Calculated properties

We ran vdW-DF on zinc hexafluorotitanate in Fm3̄m and found that its Voigt–Reuss–Hill shear modulus is 24.87 GPa, its aggregate Young's modulus Y (VRH) is 66.81 GPa, its elastic tensor component C11 is 141.9 GPa, its elastic tensor component C12 is 35.57 GPa and its elastic tensor component C44 is 14.12 GPa.